First-principles data

DFT-LDA predicts that wz-AlN:Sr,Hf with 8.33% Sr and 8.33% Hf as percentages of all cation sites (σ = 0, single SQS configuration, Al<sub>40</sub>Sr<sub>4</sub>Hf<sub>4</sub>N<sub>48</sub>) (remark: the same calculation in r2SCAN+rVV10 missed its lab check) has an ordinary component of the high-frequency dielectric tensor, E ⊥ c of 5.07 and an out-of-plane optical dielectric constant (parallel to c) of 5.30.

r²SCAN gives wz-AlN:Mg,Si with 16.7% Mg and 16.7% Si as percentages of all cation sites ((0001) film, -2% biaxial strain, one Al<sub>32</sub>Mg<sub>8</sub>Si<sub>8</sub>N<sub>48</sub> SQS) (remark: the same calculation in r2SCAN+rVV10 missed its lab check) an ordinary component of the high-frequency dielectric tensor, E ⊥ c of 4.17 and an out-of-plane optical dielectric constant (parallel to c) of 4.41.

r²SCAN predicts that wurtzite-structure AlN with 18.8% cation-site occupancy by germanium and 6.25% charge-compensating metal-site vacancies (σ = 0, single SQS configuration, Al<sub>36</sub>Ge<sub>9</sub>N<sub>48</sub>) (remark: the same calculation in r2SCAN+rVV10 missed its lab check) has an ordinary component of the high-frequency dielectric tensor, E ⊥ c of 4.39 and an out-of-plane optical dielectric constant (parallel to c) of 4.55.

r2SCAN+rVV10 predicts that GaN (wurtzite), Sc content 12.5% of cation sites (σ = 0, single SQS configuration, Ga<sub>42</sub>Sc<sub>6</sub>N<sub>48</sub>) (remark: this method missed its lab check) has an ordinary component of the high-frequency dielectric tensor, E ⊥ c of 5.54 and an out-of-plane optical dielectric constant (parallel to c) of 5.70.

DFT-LDA predicts that GaN (wurtzite), La content 8.33% of cation sites ((0001) film, +2% biaxial strain, one Ga<sub>44</sub>La<sub>4</sub>N<sub>48</sub> SQS) (remark: the same calculation in r2SCAN+rVV10 missed its lab check) has an ordinary component of the high-frequency dielectric tensor, E ⊥ c of 6.36 and an out-of-plane optical dielectric constant (parallel to c) of 6.34.

HSE predicts that AlN (wurtzite), Lu content 4.17% of cation sites (σ = 0, single SQS configuration, Al<sub>46</sub>Lu<sub>2</sub>N<sub>48</sub>) (remark: the same calculation in r2SCAN+rVV10 missed its lab check) has an ordinary component of the high-frequency dielectric tensor, E ⊥ c of 4.23 and an out-of-plane optical dielectric constant (parallel to c) of 4.40.

GGA-PBEsol predicts that wurtzite Al<sub>0.67</sub>Sc<sub>0.33</sub>N co-doped with Mg on 4.17% of cation sites and O on 4.17% of anion sites (σ = 0, single SQS configuration, Al<sub>30</sub>Sc<sub>16</sub>Mg<sub>2</sub>N<sub>46</sub>O<sub>2</sub>) (remark: the same calculation in r2SCAN+rVV10 missed its lab check) has an ordinary component of the high-frequency dielectric tensor, E ⊥ c of 5.34 and an out-of-plane optical dielectric constant (parallel to c) of 5.66.

r2SCAN+rVV10 predicts that wurtzite AlN with In on 16.7% of the cation sites ((0001) film at 0% biaxial strain, one quasi-random Al40In8N48 cell) (remark: this method missed its lab check) has an ordinary component of the high-frequency dielectric tensor, E ⊥ c of 4.58 and an out-of-plane optical dielectric constant (parallel to c) of 4.79.